DFT results

With hybrid DFT (HSE06), we obtain for CuLaSrSe3 [Pnma, No. 62] a calculated band gap of 2.1 eV.